Simulation summary

According to RPBE, zirconium impurity at the CSL Σ3 (112)[1-10] symmetric tilt boundary in face-centred cubic aluminum (one solute atom per 0.78 nm²) (remark: the same calculation in r2SCAN missed its lab check; may depend on the cell's size) has a segregation energy at the most stable site, relative to a substitutional site in bulk Al (negative = favorable segregation) of -0.45 eV.